First-principles data

GaPd2SrAs (P4/nmm) by r2SCAN => EFG Vzz (Sr) 1.14 ×10²¹ V/m², Sr quadrupolar asymmetry parameter ηQ 0.00, magnitude of the Sr quadrupole coupling constant 8.39 MHz, highest Sr NQR frequency 1.40 MHz, EFG Vzz (Ga) -1.25 ×10²¹ V/m², Ga quadrupolar asymmetry parameter ηQ 0.00